transition-state theory on HSE06-D3(BJ)//r2SCAN+rVV10 gives the reaction O-Zr(C5H5)(NMe2)2* + O3 → O-Zr(NMe2)2(C5H5O3)* (oxidant's insertion; following O-H* + ZrCp(NMe2)3 → O-Zr(C5H5)(NMe2)2* + HNMe2; the grafted Zr is bonded to one O of the surface) on hydroxylated (101) surface of α-cristobalite SiO2, 4.9 OH nm⁻², all single silanols (lateral cell area of 1.63 nm²) (remark: not checked against measurements; one determinant describes ozone poorly) a log10 of the rate of crossing the barrier in s⁻¹ (from the gas at 1 Torr, per free site, 100 °C) of -2.3, a log10 of the rate of crossing the barrier in s⁻¹ (from the gas at 1 Torr, per free site, 200 °C) of -1.6, a log10 of the rate of crossing the barrier in s⁻¹ (from the gas at 1 Torr, per free site, 300 °C) of -1.1 and a log10 of the rate of crossing the barrier in s⁻¹ (from the gas at 1 Torr, per free site, 400 °C) of -0.8.

transition-state theory on RPBE//r2SCAN+rVV10 predicts that the reaction C2H4(g) → C2H4* (addition to dangling bonds; one C atom bonds to each site) at the two atoms of one dimer (bare Si and bare Si) on clean Si(001)-(2×1) surface (lateral cell area of 2.36 nm²) (remark: r2SCAN+rVV10 missed its lab check on barriers) has a log10 of the rate of crossing the barrier in s⁻¹ (from the gas at 1 Torr, per free site, 800 °C) of 2.2 and a log10 of the rate of crossing the barrier in s⁻¹ (from the gas at 1 Torr, per free site, 1000 °C) of 2.2.

transition-state theory on RPBE//r2SCAN+rVV10 predicts that the reaction Si2H6(g) + Cl* → SiH3* + SiH3Cl(g) (exchange with a surface group; the two bonds swap partners) at a surface Ge atom next to Ge on Cl-covered Si(001)-2×1 (2.36 nm² cell) (remark: not checked against measurements) has a log10 of the rate of crossing the barrier in s⁻¹ (from the gas at 1 Torr, per free site, 400 °C) of -21.7, a log10 of the rate of crossing the barrier in s⁻¹ (from the gas at 1 Torr, per free site, 600 °C) of -16.3, a log10 of the rate of crossing the barrier in s⁻¹ (from the gas at 1 Torr, per free site, 800 °C) of -12.9 and a log10 of the rate of crossing the barrier in s⁻¹ (from the gas at 1 Torr, per free site, 1000 °C) of -10.5.